When a C atom (in C9H24HfN3; bonded to 3 H and N; one of 3 alike) of the adsorbed product of the step O-H* + Hf(NEtMe)4 → O-Hf(NEtMe)3* + HNEtMe on hydroxylated m-ZrO2(-111) at a bridging OH coverage of 4.5 nm⁻² (θ = 0.75 nm⁻²) is calculated with PBEsol ΔSCF on r²SCAN+rVV10 geometries (remark: not checked against measurements; the product may have lower forms), the XPS chemical shift of C 1s referenced to C bonded to 3 H and one N in TEMAHf vapor is -0.45 eV. When CH3CCHCCH on Co/Si-terminated CoSi(100) is calculated with optB88-vdW//rev-vdW-DF2 (remark: the same calculation in rev-vdW-DF2 missed its lab check), the formation energy with CH4(g) and H2(g) as reference states is 4.71 eV. When the reaction CH3O3S* + H2O → MeSO3H + OH* at a full inhibitor layer of methanesulfonic acid (bound by MeSO3H + OH* → CH3SO3* + H2O; 4.2 per nm²) on amorphous HfO2 with 6.7 OH/nm² (in-plane cell area 1.19 nm², pressure of the gas 10 Pa) is calculated with transition-state theory on rev-vdW-DF2//r²SCAN+rVV10 (remark: r2SCAN+rVV10 missed its lab check on layers' densities and losses; a higher saddle may lie on the way; an upper limit; one patch of a glass that a learned potential made), the Arrhenius activation energy of the reaction from the adsorbed state at 250 °C is 2.40 eV, the log10(k/s⁻¹) from the adsorbed state at 250 °C is -10.0 and the log10 of the reactive sticking coefficient at 250 °C is -19.7. When the reaction MoCl5 → MoCl4* + Cl* on clean Co(0001) (in-plane cell area 0.84 nm², pressure of the gas 10 Pa) is calculated with transition-state theory on r²SCAN+rVV10 (remark: this method missed its lab check on sticking probabilities; an upper limit; no saddle was found), the log10 of the reactive sticking coefficient at 250 °C is 0.0. We ran PBEsol ΔSCF on r²SCAN+rVV10 geometries on an S atom (bonded to 3 O and C) of intact adsorbed MeSO3H on Ru(0001), with a quarter layer of O in hcp hollows (2×2) (coverage 0.99 per nm²) (remark: its lab check passed, but had no case like this; at best metastable, as a reacted form is lower) and found that its binding energy of the S 2p3/2 photoemission line (zero at the Fermi level, calibrated using one measured line) is 167.98 eV. We ran HSE06-D3(BJ)//r²SCAN+rVV10 on the reaction SiH2(g) + H* → SiH3* (insertion in a surface bond) at a surface Si atom at a step's edge on H-covered 4H-SiC(000-1) with bilayer steps (2.62 nm² cell) (remark: not checked against measurements; a structure isn't fully relaxed) and found that its E_ads before reaction (negative = bound) is -1.28 eV and its energy of the product relative to the separated reactants is -2.69 eV. When an In atom (bonded to 6 O at 2.11 to 2.25 Å) in amorphous In-Zn-O with In:Zn = 1:2 (quenched, defect-free, sample ID 1) is calculated with HSE06 on r²SCAN geometries (remark: such values missed their lab check, which had only other elements; a learned potential made the glass), the QCC C_Q for In-115 is -181 MHz. When H2 adsorbed on amorphous SiO2 with 4.1 OH per nm², carrying the product of O-H* + MoO2Br2 → O-MoO2Br* + HBr (1.45 nm² cell) is calculated with transition-state theory on HSE06-D3(BJ)//r²SCAN+rVV10 (remark: not checked against measurements; one patch of a glass that a learned potential made; the slab has a lower form), the Ea(molecular desorption, 250 °C) in the Arrhenius rate law is 0.07 eV, the log10 of the rate coefficient for molecular desorption in s⁻¹ at 150 °C is 12.1, the log10 of the rate coefficient for molecular desorption in s⁻¹ at 250 °C is 12.3, the log10 of the rate coefficient for molecular desorption in s⁻¹ at 350 °C is 12.4 and the log10 of the rate coefficient for molecular desorption in s⁻¹ at 450 °C is 12.5. We ran r2SCAN on a vacancy of Ge in diamond-cubic Ge (Fd-3m) (net spin 0 μB at charge 0 and 1 μB at charge -1) (remark: the spin is unsure; depends on the cell's size; such values missed their lab check) and found that its free-to-bound emission linewidth at 0 K (hole capture in charge state -1) is 0.03 eV. When Gd substituting for Ga (Gd_Ga) in alpha-Ga2O3 (R-3c) is calculated with HSE06 (remark: the carriers may be the host's own; a charge may not be stable), the highest stable charge state is 2 e. We ran r²SCAN-D4/SMD//B3LYP-D4 on the scission of the Si-N bond of Si(NHSiH3)(NH2)2-NH2 (a Si3N4 model cluster) by OH⁻ in aqueous solution (3 extra explicit H2O, [etchant] = 1 M, associative pathway) (remark: this method missed its lab check; ωB97M-V's Si-N barriers are far below those from measured etch rates) and found that its Gibbs energy of activation at 25 °C taken as the largest increase from the reactants or any preceding minimum is 58.4 kJ mol⁻¹ and its log10 of the Eyring rate constant per bond (s⁻¹) at 25 °C and 1 M etchant is 2.6. We ran PBEsol on r²SCAN+rVV10 geometries on perovskite SrTiO3 with 1 Ba for Sr in 4 formula units ((001) film at +1% biaxial strain, space group Pmm2, pseudocubic axes a ≤ b) (remark: not checked against measurements; for one orientation of the dopants) and found that its site-averaged aa component of the Ba Born effective charge tensor is 2.77 e, its bb component of the Born effective charge tensor averaged over Ba sites is 2.77 e, its mean cc component of the Born effective charge tensor of Ba is 2.71 e, its site-averaged aa component of the Sr Born effective charge tensor is 2.59 e, its bb component of the Born effective charge tensor averaged over Sr sites is 2.59 e and its mean cc component of the Born effective charge tensor of Sr is 2.55 e.